First-principles data

At the LDA level, a Zn substitutional on Al (Zn$_{Al}$) in Al1 Cu7 (space group Fm$\bar{3}$m, no. 225) (1/4 substitution) shows an energy of substitution of 0.5 eV. According to PBEsol, a Bi substitutional on Si (Bi$_{Si}$) in Ca1 O7 Si2 Zr1 (space group C2, no. 5) (1/6 substitution) has an energy of substitution of 7.4 eV. At the PET-OMat-S (machine-learned potential) level, a Pb substitutional on Zr (Pb$_{Zr}$) in C1 Hf3 N4 Zr2 (space group C2/m, no. 12) (1/6 substitution) shows an energy of substitution of 7.0 eV. According to HSE06, a Sn substitutional on Si (Sn$_{Si}$) (next to 4 Hf and 4 Si) in Hf1 Si2 (space group C2/c, no. 15) (1/20 substitution) has an energy of substitution of 0.9 eV. At the SevenNet-0+D3(BJ) (machine-learned potential) level, Nb substituting for Sn in Ca2SnO4 (space group Pbam) (1 in 4) shows an energy of substitution of -1.8 eV. At the PBEsol level, a Ca substitutional on Nb (Ca$_{Nb}$) in D022 NbPd$_{3}$ (space group I4/mmm, no. 139) (1/9 substitution) shows an energy of substitution of -0.1 eV. According to r²SCAN, an Al substitutional on Zn (Al$_{Zn}$) (next to 4 Se) in ordered ZnS$_{0.25}$Se$_{0.75}$ (space group P$\bar{4}$m2, no. 115) (1/16 substitution) has an energy of substitution of 1.3 eV. At the OFR2 level, S substituting for C in TiNb3CN3 (space group Pm-3m) (1 in 4) (remark: doubtful: it includes the strain energy of another functional's geometry) shows an energy of substitution of 1.3 eV. According to HSE06, a Zn substitutional on Hg (Zn$_{Hg}$) (site 1 of 2) in Cd3 Hg2 Mg1 Te6 (space group P1, no. 1) (1/4 substitution) (remark: doubtful: it includes the strain energy of another functional's geometry) has an energy of substitution of -0.6 eV. According to PET-OMat-S (machine-learned potential), a Co substitutional on Hf (Co$_{Hf}$) in Hf2 S1 (space group P6$_{3}$/mmc, no. 194) (1/16 substitution) has an energy of substitution of 1.5 eV. At the r2SCAN+rVV10 level, a Sb substitutional on Se (Sb$_{Se}$) (next to 1 Cu and 2 Sc) in Ba1 Cu1 Sc1 Se3 (space group P2$_{1}$/m, no. 11) (1/12 substitution) shows an energy of substitution of 3.0 eV. According to HSE06, an Y substitutional on Sr (Y$_{Sr}$) in N1 Nb1 O2 Sr1 (space group P4mm, no. 99) (1/8 substitution) (remark: doubtful: it includes the strain energy of another functional's geometry) has an energy of substitution of -0.1 eV. At the HSE06 level, In substituting for Al in Co2AlSi2 (space group P-3m1) (1 in 9) shows an energy of substitution of 2.3 eV. At the HSE06 level, a Eu substitutional on Sr (Eu$_{Sr}$) (next to 4 Rh and 4 Si) in ordered SrRhGe$_{0.5}$Si$_{0.5}$ (space group P4mm, no. 99) (1/8 substitution) shows an energy of substitution of -0.1 eV. According to HSE06, Au substituting for Pt in CaLaPt4 (space group F-43m) (1 in 16) has an energy of substitution of 0.7 eV. At the r²SCAN level, an Au substitutional on Ta (Au$_{Ta}$) (site 1 of 2) in 6R-TaSe$_{2}$ (1/8 substitution) (remark: doubtful: it includes the strain energy of another functional's geometry) shows an energy of substitution of 3.4 eV. At the MACE-MPA-0 (machine-learned potential) level, a Pd substitutional on Zr (Pd$_{Zr}$) in Te5 Zr1 (space group Cmcm, no. 63) (1/6 substitution) (remark: doubtful: it includes the strain energy of another functional's geometry) shows an energy of substitution of 3.2 eV. At the PET-OMat-S (machine-learned potential) level, Ga substituting for Si in La3CuSiS7 (space group P63) (1 in 4) shows an energy of substitution of 0.7 eV. At the HSE06 level, Pt substituting for Ni in TiNiAl2 (space group P3m1) (1 in 9) shows an energy of substitution of -1.4 eV. According to HSE06, a Ta substitutional on Bi (Ta$_{Bi}$) in rhombohedral Bi$_{2}$Se$_{3}$ (space group R$\bar{3}$m, no. 166) (1/14 substitution) (remark: doubtful: it includes the strain energy of another functional's geometry) has an energy of substitution of 0.2 eV. According to LDA, a Br substitutional on Se (Br$_{Se}$) (2-fold site) in a sheet of Ga1 Sb1 Se2 Te1 (1/8 substitution) (remark: doubtful: it includes the strain energy of another functional's geometry) has an energy of substitution of -0.6 eV. According to PET-OMat-S (machine-learned potential), a substitutional Bi impurity at the Al site (next to 3 C) in Al6C3N2 (space group R-3m) (1 out of 18) has an energy of substitution of 5.3 eV. At the r2SCAN+D3(BJ)-ATM+SOC level, a P substitutional on N (P$_{N}$) in Ag1 Ba2 Ir1 N1 (space group P4/mmm, no. 123) (1/6 substitution) (remark: doubtful: it includes the strain energy of another functional's geometry) shows an energy of substitution of 0.4 eV. According to BEEF-vdW, Y substituting for Ca (next to 3 Ag, 6 P and 3 Zn) in Ca3Ag2Zn2P4 (space group P-3m1) (1 in 9) has an energy of substitution of 0.3 eV.